Simulation summary

At the r2SCAN meta-GGA level, Hg₂Ge₂P₃Sb [C2, No. 5] shows a lowest optical-branch frequency at the BZ center (negative for an imaginary mode) of 30.45 1/cm.
At the HSE06+BSE level, Ba₂AlTaO₆ [Fm3̄m, No. 225] (+0.5% [001] uniaxial strain) shows a ground-state direct-exciton binding energy of 0.743 eV and an index of refraction at 589 nm (excitons included) of 2.246.
At the DFT-LDA level, HfZr₃O [Pm3̄m, No. 221] shows a bulk modulus B of 149 GPa.
According to DFT (PBEsol), In₃Ga₂Tl₂P₇ [R3m, No. 160] has an elastic tensor component C44 of 29.32 GPa, a Hill-averaged Poisson ratio of 0.285, a polycrystalline P-wave velocity of 4.518 km s⁻¹, a polycrystalline transverse sound velocity of 2.479 km s⁻¹ and an elastic-constant Debye temperature TD of 284.0 K.
At the r2SCAN meta-GGA level, Cs4BeAs2 [R-3m] shows a theoretical bandgap energy of 1.23 eV.
At the rVV10 level, AlGaO₃ [Cmc2₁, No. 36] shows a formation energy from the elements of -2.49 eV/atom.
At the PBE0 level, Al₃PAsSb [P3m1, No. 156] shows a theoretical direct gap Eg,dir of 1.942 eV.
According to PET-MAD-S 1.6 (machine-learned potential), Rb₂CaCdAs₂ [P4̄m2, No. 115] has a bulk modulus B of 26 GPa.
According to MACE-MPA-0 (machine-learned potential), Rb₂KTlBr₄ [P2/m, No. 10] has a bulk modulus B of 13 GPa.
According to DFT (PBEsol), Au3B2 [R-3c] (on the lattice of Pt3B2) has a mean nearest-neighbour (NN) spacing of 1.977 angstrom and an average of the 4 shortest interatomic distances from the Au site of 2.278 angstrom.
According to DFT (PBEsol), KInSi [P-6m2] has an elastic tensor component C44 of 9.09 GPa, a Hill-averaged Poisson ratio of 0.232, a polycrystalline P-wave velocity of 4.068 km s⁻¹, a polycrystalline transverse sound velocity of 2.403 km s⁻¹ and an elastic-constant Debye temperature TD of 252.7 K.
According to HSE06 hybrid DFT, KCu4P3 [R-3m] has a formation energy from the elements of -0.06 eV/atom.
At the WC level, Ru₄AlSn₃ [Im3̄m, No. 229] (remark: doubtful: it includes the strain energy of another functional's geometry) shows a mixing energy relative to RuAl and RuSn in the Pm3̄m structure of -2.270 meV atom⁻¹.
At the HSE06 hybrid DFT level, CdZn3O4 [P-4m2] shows a formation energy from the elements of -1.38 eV/atom.
According to DFT (PBEsol), FeTaO₄ [I4̄m2, No. 119] ((001) plane strained biaxially by -1.2%) (remark: doubtful: the result may have an error that comes from the set-up or the analysis) has a maximum site-projected spin moment of 3.593 μB. Measurements on unstrained FeTaO4 (P42/mnm) find an ordered moment of 2.96 μB (for Fe, 77 K).
At the DFT (PBEsol) level, AuNiTe2 [R-3m] (on the lattice of AgNiTe2) shows a product of resistivity and electron mean free path in the ab plane of 8.101 10⁻¹⁶ Ω m² and a c-axis resistivity–mean free path product of 12.03 10⁻¹⁶ Ω m².